Computed values

At the r²SCAN level, Mo3Al (Pm-3n) (Cr3Si-type structure, in tension along [110], other stresses relaxed) shows a volume change (at 15% tensile strain) of 7.0 %, a volume change (at 17.5% tensile strain) of 8.1 %, a volume change (at 20% tensile strain) of 9.3 %, a volume change (at 22.5% tensile strain) of 10.4 %, a volume change (at 25% tensile strain) of 11.6 % and a volume change (at 27.5% tensile strain) of 12.5 %.

According to r²SCAN, an ordered alloy with Mg substituting for 1 of 16 Cu atoms in Cu (Fm-3m) (neutral Cu15Mg cell of symmetry Im-3m, in tension along [110], other stresses relaxed) has a volume change (at 8.1% tensile strain) of 1.5 %, a volume change (at 8.8% tensile strain) of 1.5 % and a volume change (at 10% tensile strain) of 1.3 %.